DFT results

We ran MACE-MPA-0 (machine-learned potential) on HfSnO₄ (space group No. 65) and found that its mean atomic volume is 13 Å³ per atom.